With PBEsol on HSE06 geometries, we obtain for N replacing O next to the F interstitial (N_O–F_i) in α-quartz SiO2 (charge -1, spin 1/2, about C1 symmetry, nucleus: O with 2 Si at 1.61 to 1.62 Å, 2.8 Å from the atom with the most spin) an isotropic ¹⁷O hyperfine coupling a of -2.18 MHz, an axial ¹⁷O hyperfine coupling b (A∥ = a + 2b) of -3.68 MHz, a quadrupole coupling eQVzz/h of ¹⁷O of -5.35 MHz and a net spin on the atom (in its Voronoi cell) of 0.019 electrons.
With HSE, we obtain for C on O's site in monoclinic ZrO2 (P21/c) (charge -1, spin 1/2, on the O site with 4 Zr at a mean 2.21 Å, about C1 symmetry, nucleus: O with 3 Zr at 2.05 to 2.17 Å, 2.96 Å from the atom with the most spin) (remark: this charge is never the stable one) an isotropic ¹⁷O hyperfine coupling a of -6.71 MHz, an axial ¹⁷O hyperfine coupling b (A∥ = a + 2b) of -3.48 MHz, a quadrupole coupling eQVzz/h of ¹⁷O of -0.68 MHz, a field-gradient asymmetry η of 0.49, a net spin on the atom (in its Voronoi cell) of 0.022 electrons and a net s spin on the atom (in its PAW sphere) of 0.001 electrons.
With r²SCAN on HSE06 geometries, we obtain for C replacing Al next to the H interstitial (C_Al–H_i) in α-Al2O3 (charge +1, spin 1/2, about C1 symmetry, nucleus: O with 1 C at 1.38 Å and 3 Al at 1.97 to 2.17 Å, 1.38 Å from the atom with the most spin) (remark: this charge is never the stable one; in a test radical the isotropic part was over 25% off the all-electron value) an isotropic ¹⁷O hyperfine coupling a of -22.6 MHz and an axial ¹⁷O hyperfine coupling b (A∥ = a + 2b) of -14.4 MHz.
Calculations on N replacing O next to Sn replacing Ga (NO–SnGa) in InGaZnO4 (P2/m, No. 10) (Ga and Zn ordered in rows, charge +1, spin 1/2, on the O site with 2 Ga and 2 Zn at a mean 2.03 Å, about C1 symmetry, nucleus: O with 2 Ga at 1.88 to 2.23 Å and 2 Zn at 1.95 to 1.99 Å, 2.72 Å from the atom with the most spin) with HSE yield an isotropic ¹⁷O hyperfine coupling a of -17.9 MHz, an axial ¹⁷O hyperfine coupling b (A∥ = a + 2b) of -8.26 MHz, a quadrupole coupling eQVzz/h of ¹⁷O of 3.00 MHz, a field-gradient asymmetry η of 0.79, a net spin on the atom (in its Voronoi cell) of 0.045 electrons and a net s spin on the atom (in its PAW sphere) of 0.002 electrons.
With DD-PBE0 on HSE06 geometries, we obtain for Ti replacing In next to interstitial O (Ti_In–O_i) in bixbyite In2O3 (charge 0, spin 1/2, on the In site with 6 O at a mean 2.19 Å, about C1 symmetry, nucleus: O with 1 Ti at 1.95 Å, 1 O at 2.04 Å and 2 In at 2.12 to 2.23 Å, 2.04 Å from the atom with the most spin) (remark: this charge is never the stable one) an isotropic ¹⁷O hyperfine coupling a of -73.1 MHz, an axial ¹⁷O hyperfine coupling b (A∥ = a + 2b) of -74.3 MHz, a quadrupole coupling eQVzz/h of ¹⁷O of -4.38 MHz and a net spin on the atom (in its Voronoi cell) of 0.455 electrons.
Calculations on P replacing Hf (PHf) in baddeleyite-type HfO2 (charge 0, spin 1/2, about C1 symmetry, nucleus: O with 3 Hf at 2.06 to 2.16 Å, 2.76 Å from the atom with the most spin) with r²SCAN on HSE06 geometries (remark: this charge is never the stable one; in a test radical the isotropic part was over 25% off the all-electron value) yield an isotropic ¹⁷O hyperfine coupling a of -16.5 MHz and an axial ¹⁷O hyperfine coupling b (A∥ = a + 2b) of -4.24 MHz.
With HSE, we obtain for Fe replacing Ti (FeTi) in anatase TiO2 (I4_1/amd, No. 141) (charge +2, spin 2, about Cs symmetry, nucleus: O with 1 Fe at 1.90 Å and 2 Ti at 2.16 to 2.33 Å, 1.9 Å from the atom with the most spin) (remark: a lower, rearranged state exists) an isotropic ¹⁷O hyperfine coupling a of -17.2 MHz, an axial ¹⁷O hyperfine coupling b (A∥ = a + 2b) of -31.5 MHz, a quadrupole coupling eQVzz/h of ¹⁷O of -12.3 MHz, a field-gradient asymmetry η of 0.67, a net spin on the atom (in its Voronoi cell) of 0.877 electrons and a net s spin on the atom (in its PAW sphere) of 0.014 electrons.
Calculations on a missing O atom next to a missing O atom (VO–VO) in ZnO (charge +1, spin 1/2, about C1 symmetry, nucleus: O with 4 Zn at 1.94 to 1.99 Å, 1.94 Å from the atom with the most spin, mean of 2 alike) with r²SCAN on HSE06 geometries (remark: this charge is never the stable one; in a test radical the isotropic part was over 25% off the all-electron value) yield an isotropic ¹⁷O hyperfine coupling a of -18.5 MHz and an axial ¹⁷O hyperfine coupling b (A∥ = a + 2b) of -4.34 MHz.
With PBEsol on HSE06 geometries, we obtain for a missing O atom next to a missing O atom (VO–VO) in α-quartz GeO2 (P3_121, No. 152) (charge -1, spin 1/2, about C2 symmetry, nucleus: O with 2 Ge at 1.72 to 1.81 Å, 4.15 Å from the atom with the most spin, mean of 2 alike) an isotropic ¹⁷O hyperfine coupling a of -36.0 MHz, an axial ¹⁷O hyperfine coupling b (A∥ = a + 2b) of -7.47 MHz, a quadrupole coupling eQVzz/h of ¹⁷O of -6.78 MHz and a net spin on the atom (in its Voronoi cell) of 0.049 electrons.
With PBEsol on HSE06 geometries, we obtain for a vacancy of Y in cubic Y2O3 (Ia-3) (charge +1, spin 1, on the Y site with 6 O at a mean 2.28 Å, about C1 symmetry, nucleus: O with 4 Y at 2.29 to 2.31 Å, 6.38 Å from the atom with the most spin, mean of 2 alike) (remark: the state is in doubt) an isotropic ¹⁷O hyperfine coupling a of -1.33 MHz, an axial ¹⁷O hyperfine coupling b (A∥ = a + 2b) of -2.45 MHz, a quadrupole coupling eQVzz/h of ¹⁷O of 1.07 MHz and a net spin on the atom (in its Voronoi cell) of 0.030 electrons.
Calculations on Zn on Si's site in Si2N2O (Cmc21) (charge 0, spin 1, about C1 symmetry, nucleus: O with 2 Si at 1.61 to 1.63 Å, 2.66 Å from the atom with the most spin) with PBEsol on HSE06 geometries yield an isotropic ¹⁷O hyperfine coupling a of -5.19 MHz, an axial ¹⁷O hyperfine coupling b (A∥ = a + 2b) of -2.32 MHz, a quadrupole coupling eQVzz/h of ¹⁷O of -4.63 MHz and a net spin on the atom (in its Voronoi cell) of 0.028 electrons.
Calculations on interstitial O next to interstitial O (O_i–O_i) in β-Ga2O3 (charge -1, spin 1/2, about Ci symmetry, nucleus: O with 1 O at 1.30 Å and 1 Ga at 1.97 Å, part of the defect and with the most spin, mean of 2 alike) with PBEsol on HSE06 geometries (remark: this charge is never the stable one) yield an isotropic ¹⁷O hyperfine coupling a of -20.9 MHz, an axial ¹⁷O hyperfine coupling b (A∥ = a + 2b) of -72.0 MHz and a net spin on the atom (in its Voronoi cell) of 0.406 electrons.
With DD-PBE0 on HSE06 geometries, we obtain for a missing O atom next to a missing Sr atom (VO–VSr) in tetragonal SrTiO3 (charge +1, spin 1/2, on the O site with 4 Sr and 2 Ti at a mean 2.49 Å, about C1 symmetry, nucleus: O with 2 Ti at 1.87 to 1.94 Å and 3 Sr at 2.77 to 2.84 Å, 2.68 Å from the atom with the most spin) (remark: this charge is never the stable one; some of the distortion may be the host's own) an isotropic ¹⁷O hyperfine coupling a of -1.64 MHz, an axial ¹⁷O hyperfine coupling b (A∥ = a + 2b) of -2.80 MHz, a quadrupole coupling eQVzz/h of ¹⁷O of -0.88 MHz and a net spin on the atom (in its Voronoi cell) of 0.013 electrons.
Calculations on O on N's site next to interstitial O in β-Si3N4 (P63/m) (charge 0, spin 1/2, on the N site with 3 Si at a mean 1.73 Å, about Cs symmetry, nucleus: O with 2 Si at 1.65 Å, part of the defect, 4.56 Å from the atom with the most spin) with PBEsol on HSE06 geometries yield an isotropic ¹⁷O hyperfine coupling a of -0.07 MHz, an axial ¹⁷O hyperfine coupling b (A∥ = a + 2b) of -0.14 MHz, a quadrupole coupling eQVzz/h of ¹⁷O of -5.23 MHz and a net spin on the atom (in its Voronoi cell) of 0.000 electrons.
With HSE, we obtain for La replacing Zr (LaZr) in ordered Hf0.5Zr0.5O2 (Pc, No. 7) (polar orthorhombic phase, Hf and Zr in alternate (001) planes, charge +1, spin 1, about C1 symmetry, nucleus: O with 2 Zr at 2.15 to 2.22 Å, 1 Hf at 2.23 Å and 1 O at 2.31 Å, with the most spin) (remark: a lower, rearranged state exists; the defect's images may have set the spin's place) an isotropic ¹⁷O hyperfine coupling a of -28.1 MHz, an axial ¹⁷O hyperfine coupling b (A∥ = a + 2b) of -47.3 MHz, a quadrupole coupling eQVzz/h of ¹⁷O of -9.45 MHz, a field-gradient asymmetry η of 0.08, a net spin on the atom (in its Voronoi cell) of 0.599 electrons and a net s spin on the atom (in its PAW sphere) of 0.011 electrons.
Calculations on Al replacing Sn (AlSn) in tetragonal rutile SnO2 (charge +1, spin 1, about C1 symmetry, nucleus: O with 1 Al at 2.09 Å and 2 Sn at 2.21 to 2.23 Å, with the most spin, mean of 2 alike) with r²SCAN on HSE06 geometries (remark: in a test radical the isotropic part was over 25% off the all-electron value) yield an isotropic ¹⁷O hyperfine coupling a of -46.9 MHz and an axial ¹⁷O hyperfine coupling b (A∥ = a + 2b) of -56.2 MHz.
Calculations on a missing Mg atom (VMg) in MgO (charge +1, spin 3/2, about C2v symmetry, nucleus: O with 5 Mg at 2.12 to 2.23 Å, with the most spin, mean of 2 alike) with r²SCAN on HSE06 geometries (remark: HSE06, which gave the structure, may spread the hole too far; in a test radical the isotropic part was over 25% off the all-electron value) yield an isotropic ¹⁷O hyperfine coupling a of -25.8 MHz and an axial ¹⁷O hyperfine coupling b (A∥ = a + 2b) of -30.3 MHz.
With HSE, we obtain for a vacancy of Si in HfSiO4 (I41/amd) (charge +1, spin 3/2, about Cs symmetry, nucleus: O with 1 O at 1.31 Å and 2 Hf at 2.21 to 2.84 Å, 6.54 Å from the atom with the most spin) (remark: this charge is never the stable one; a lower, rearranged state exists; the state is in doubt; the ground state is unsure) an isotropic ¹⁷O hyperfine coupling a of -14.4 MHz, an axial ¹⁷O hyperfine coupling b (A∥ = a + 2b) of -30.6 MHz, a net spin on the atom (in its Voronoi cell) of 0.526 electrons, a net s spin on the atom (in its PAW sphere) of 0.009 electrons and a net p spin on the atom (in its PAW sphere) of 0.435 electrons.